formula & space group & case & theory & remark & result \\
\hline
Zr3FeCu & C2/m & (100)-oriented surface, 3.9-Å-thick slab & HSE & - & electronic density of states near the Fermi level (within about 0.2 eV) 0.739 states/eV per atom \\
FePd3 & P6_3/mmc & neutral boron interstitial, calculated in a cell of 24 atoms & r²SCAN & - & electronic density of states near the Fermi level (within about 0.4 eV) 0.623 states/eV per atom; spin polarisation near the Fermi level -54.85 %; total magnetization of the cell 25.75 μ_B; largest local magnetic moment (spin contribution) 3.584 μ_B \\
TiMoSi4 & C2/m & (001) surface, 14.1 Å film & HSE & - & calculated band gap 0.00 eV \\
Fe4Pt3Ni & P4/mmm & (110)-oriented surface, 5.6-Å-thick slab & PET-OMat-S (machine-learned potential) & - & surface energy σ 2.21 J m⁻² \\
EuIn2Ir4Ge4 & I-42m & (001) surface, 8.7 Å film & r²SCAN & - & net spin moment 0.65 μB per atom \\
Ru3PtPd2Si3 & Pm & lead atom occupying a platinum lattice site, substitution level 1/4 & HSE12s & - & electronic density of states near the Fermi level (within about 0.4 eV) 0.422 states/eV per atom \\
CaZr4Zn5 & P4/mmm & (101)-oriented surface, 6.6-Å-thick slab & r²SCAN & - & mean nearest-neighbor separation 2.815 angstrom; slab thickness d between the centres of the outermost atoms 5.822 angstrom; minimum distance between any two atoms 2.718 angstrom \\
Sr3VSi2O8 & P-3m1 & phosphorus atom occupying a silicon lattice site, substitution level 1/6 & r²SCAN & doubtful & total magnetization of the cell 9.926 μ_B \\